orthorhombic HfMoTi2O8 (Cmmm) / GGA-PBEsol / density: 6.205 g/cm³ / mean distance to the nearest neighbour: 1.981 Å / lattice constant a: 6.612 Å / lattice constant b: 6.659 Å / lattice constant c: 6.055 Å / mean distance from the Mo site to its 6 nearest neighbours: 1.991 Å
monoclinic Li3Ni4NbO8 (C2/m), magnetic moments reversed on every other (110) plane / GGA-PBE / density: 5.330 g/cm³ / mean distance to the nearest neighbour: 2.049 Å